Computed values

Calculations on AgCuIn2 [I4/mmm] with HSE06 hybrid DFT yield a density of states within about 0.2 eV of the Fermi level of 0.272 states/eV per atom and a mean Fermi velocity of 12.70 10⁵ m/s.
With HSE12s, we obtain for CaRh2TlPb [I4mm] (P = 5 GPa) a density of states within about 0.2 eV of the Fermi level of 0.339 states/eV per atom.
With DFT (PBEsol), we obtain for CuZnIn [F-43m] a density of states within about 0.2 eV of the Fermi level of 0.328 states/eV per atom, a mean Fermi velocity of 12.79 10⁵ m/s, a shear modulus (Hill average) of 25.27 GPa, a Young's modulus (Hill average) of 68.79 GPa, an elastic constant C11 of 114.0 GPa and an elastic constant C12 of 66.93 GPa.
With WC, we obtain for Zr3Ni2Ga [P4/mmm] a density of states within about 0.2 eV of the Fermi level of 0.859 states/eV per atom.